First-principles data

1. orthorhombic CoZr3Si2 (#62): r²SCAN resistivity times mean free path along worst axis 59.4 ×10⁻¹⁶ Ω m²
2. HgCdSe2 (R3m): r²SCAN+rVV10 interband ε2 (3 eV) 6.6, interband ε2 (5 eV) 3.8
3. hexagonal CdO (#186): r²SCAN with spin–orbit coupling valence spin splitting 0.00 meV, valence spin splitting coefficient α 0.45 eV Å, conduction spin splitting 0.00 meV, conduction spin splitting coefficient α 0.26 eV Å
4. weberite-type NbGd3O7 (#20): r²SCAN net moment 0.00 μB/atom
5. monoclinic AgO2F2 (#12): HSE06 calculated least direct gap 2.37 eV
6. LaGe3 (Cmcm): r²SCAN energy of formation -0.49 eV/atom
7. rhombohedral W2NbSe4S2 (#160): r²SCAN+rVV10 band centre from the Fermi level (filled shells, S 3p) -3.20 eV
8. monoclinic Mo3WVTi (#11): r²SCAN width of hyperbolic range 0.00 eV, mean interband ε2 from 800 to 2500 nm 55
9. orthorhombic In2LiGeBr5 (#36): r²SCAN+rVV10 nearest neighbours (Li–Br) 2.48 Å, nearest neighbours (Ge–Br) 2.60 Å, nearest neighbours (In–Br) 3.14 Å
10. monoclinic PuNaBr4 (#12): r²SCAN+rVV10 electrons per atom (filled shells, Pu 6d) 1.8, electrons per atom (filled shells, Pu 5f) 5.3, band centre from the valence band top (filled shells, Pu 5f) -0.51 eV, electrons per atom (filled shells, Br 4p) 5.4, band centre from the valence band top (filled shells, Br 4p) -2.65 eV
11. BaSi6ON8 (Imm2): r²SCAN mean Bader charge (Ba) 1.60 e, mean Bader charge (Si) 3.21 e, mean Bader charge (O) -1.71 e, mean Bader charge (N) -2.39 e
12. In3Ga2 (C2/c): r²SCAN plasma frequency 6.48 eV, rms Fermi velocity 9.81 ×10⁵ m/s, resistivity times mean free path 12.1 ×10⁻¹⁶ Ω m², lowest plasma frequency 5.70 eV, highest plasma frequency 7.63 eV, resistivity times mean free path along best axis 9.54 ×10⁻¹⁶ Ω m²
13. ScPd2ZnAl2 (P-3m1): r²SCAN mean Bader charge (Sc) 1.59 e, mean Bader charge (Pd) -2.20 e, mean Bader charge (Zn) -0.07 e, mean Bader charge (Al) 1.44 e
14. Ir3Pd (I4/mmm), 193Ir Mössbauer spectrum: r²SCAN mean isomer shift against Ir metal 0.03 mm/s
15. orthorhombic RhNiCuS4 (#74): r²SCAN states at the Fermi level 0.31 per eV per atom
16. monoclinic CuTl3Te2Se6 (#12): r²SCAN+rVV10 interband ε2 (0.5 eV) 22, interband ε2 (0.75 eV) 28, interband ε2 (1 eV) 39, interband ε2 (1.25 eV) 36, interband ε2 (1.5 eV) 41, interband ε2 (2 eV) 28